TPSS gives MnCrGa in Fmm2, no. 42 (remark: doubtful: it includes the strain energy of another functional's geometry) a Mn₂Ga–Cr₂Ga mixing energy (I4/mmm endmembers as reference) of -27.06 meV atom⁻¹.